{"compound": "amorphous InGaZnO4 of low density (5.24 g/cm³)", "system": "O atom (bonded to 3 In; 2.55 Å from the defect) at interstitial H (charge -1; as a hydroxyl; nearest metals Zn at 2.3 Å, Zn at 2.6 Å, In at 2.9 Å, In at 3.0 Å and In at 3.3 Å)", "method": "LAK on r2SCAN geometries", "remark": "such values missed their lab check; a learned potential made the glass; metals trap two of the electrons, and in HSE06 such forms are almost never as stable as charge +1; the sign means little, as η is near 1", "¹⁷O C_Q [MHz]": -4.21}